First-principles data

We ran scalar-relativistic Hartree-Fock on an isolated neutral Li–Ti atom pair (lowest electronic state found, relative to the separate atoms) (remark: not checked against measurements) and found that its energy relative to the separated atoms at R = 1.3 Å is 7.381 eV, its energy relative to the separated atoms at R = 1.4 Å is 5.619 eV, its energy relative to the separated atoms at R = 1.5 Å is 4.451 eV, its energy relative to the separated atoms at R = 1.6 Å is 3.625 eV, its energy relative to the separated atoms at R = 1.8 Å is 2.476 eV and its energy relative to the separated atoms at R = 2 Å is 1.593 eV.

When an isolated neutral Sr–Te atom pair (lowest electronic state found, relative to the separate atoms) is calculated with scalar-relativistic MP2 (remark: not checked against measurements), the energy relative to the separated atoms at R = 0.9 Å is 381.1 eV, the energy relative to the separated atoms at R = 1 Å is 251.1 eV, the energy relative to the separated atoms at R = 1.1 Å is 171.1 eV, the energy relative to the separated atoms at R = 1.2 Å is 118.7 eV, the energy relative to the separated atoms at R = 1.3 Å is 82.64 eV and the energy relative to the separated atoms at R = 1.4 Å is 57.40 eV.

We ran scalar-relativistic ωB97M-V on an isolated neutral Cs–Re atom pair (lowest electronic state found, relative to the separate atoms) (remark: not checked against measurements) and found that its energy relative to the separated atoms at R = 0.4 Å is 8701.9 eV, its energy relative to the separated atoms at R = 0.45 Å is 6032.2 eV, its energy relative to the separated atoms at R = 0.5 Å is 4332.8 eV, its energy relative to the separated atoms at R = 0.6 Å is 2401.1 eV, its energy relative to the separated atoms at R = 0.7 Å is 1385.9 eV and its energy relative to the separated atoms at R = 0.8 Å is 824.3 eV.

When an isolated neutral O–S atom pair (lowest electronic state found, relative to the separate atoms) is calculated with scalar-relativistic MP2 (remark: not checked against measurements), the energy relative to the separated atoms at R = 0.8 Å is 65.86 eV, the energy relative to the separated atoms at R = 0.9 Å is 32.60 eV, the energy relative to the separated atoms at R = 1 Å is 13.94 eV, the energy relative to the separated atoms at R = 1.1 Å is 3.690 eV, the energy relative to the separated atoms at R = 1.2 Å is -1.732 eV and the energy relative to the separated atoms at R = 1.3 Å is -4.391 eV.